Calculated properties

| Crystal | Space group | System | Functional | Remark | Result |
|---|---|---|---|---|---|
| Nb5Ni intermetallic | Cmmm, orthorhombic | under an applied pressure of 10 GPa | vdW-DF3-opt1 | - | density of states within about 0.2 eV of the Fermi level 0.939 states/eV per atom |
| Nb2Ru4Mo3 intermetallic | P-3m1, trigonal | - | r2SCAN+SOC | - | density of states within about 0.2 eV of the Fermi level 0.936 states/eV per atom |
| ZrHfN2 | P-6m2 | - | LDA | - | density of states within about 0.2 eV of the Fermi level 0.252 states/eV per atom |
| Y4MoAl3 | I4/mmm | - | PBEsol | - | density of states within about 0.2 eV of the Fermi level 0.740 states/eV per atom; shear modulus (Hill average) 39.77 GPa; Young's modulus (Hill average) 101.6 GPa; elastic constant C11 146.2 GPa; elastic constant C12 20.07 GPa; elastic constant C13 61.25 GPa |
| MoNi intermetallic | P4/nmm, tetragonal | - | r2SCAN | - | density of states within about 0.2 eV of the Fermi level 1.159 states/eV per atom; mean Fermi velocity 2.185 10⁵ m/s |
| BaMg2ZnGa intermetallic | I4mm, tetragonal | - | PBEsol | - | density of states within about 0.2 eV of the Fermi level 0.622 states/eV per atom; shear modulus (Hill average) 20.76 GPa; Young's modulus (Hill average) 52.85 GPa; elastic constant C11 76.54 GPa; elastic constant C12 12.05 GPa; elastic constant C13 30.47 GPa |
| strontium copper iridium germanide SrCuIrGe2 | I-4m2, tetragonal | - | r2SCAN | - | density of states within about 0.2 eV of the Fermi level 0.479 states/eV per atom; Drude plasma energy (mean over directions) 4.966 eV; Drude plasma energy (in the basal plane) 5.060 eV; Drude plasma energy (along c) 4.773 eV; resistivity times mean free path, ρλ (mean over directions) 13.26 10⁻¹⁶ Ω m²; resistivity times mean free path, ρλ (in the basal plane) 12.40 10⁻¹⁶ Ω m² |
| Zr2WRh intermetallic | P4/mmm, tetragonal | - | rSCAN | - | density of states within about 0.2 eV of the Fermi level 0.645 states/eV per atom; mean Fermi velocity 3.923 10⁵ m/s |
| CSi7 | R3m, rhombohedral | - | r2SCAN | - | density of states within about 0.2 eV of the Fermi level 0.039 states/eV per atom |
| indium arsenide InAs | I4/m, tetragonal | - | PBEsol | doubtful | density of states within about 0.2 eV of the Fermi level 0.444 states/eV per atom |
| Ta2Co2Ir3Rh intermetallic | Fmmm, orthorhombic | - | r2SCAN | - | density of states within about 0.2 eV of the Fermi level 0.460 states/eV per atom |
| Nb3Rh | Pm-3n | +2% biaxial strain in the (111) plane, other dimensions held | HSE06 | - | density of states within about 0.2 eV of the Fermi level 0.393 states/eV per atom; energy relative to the unstrained cell 20.00 meV/atom; mean in-plane stress, positive in tension 9.104 GPa |
| B2 LuZn | Pm-3m, cubic | - | r2SCAN+SOC | - | density of states within about 0.2 eV of the Fermi level 0.655 states/eV per atom; mean Fermi velocity 5.073 10⁵ m/s |
| LaAlSi2 | P-3m1 | - | PBEsol | - | density of states within about 0.2 eV of the Fermi level 0.310 states/eV per atom |
| PtPbSbO6 | P312, trigonal | - | optB88-vdW | - | density of states within about 0.2 eV of the Fermi level 0.351 states/eV per atom |
| RhGa intermetallic | Pm-3m, cubic | at the lattice parameters of CoGa | HSE06 | - | density of states within about 0.2 eV of the Fermi level 0.189 states/eV per atom; mean Fermi velocity 8.164 10⁵ m/s |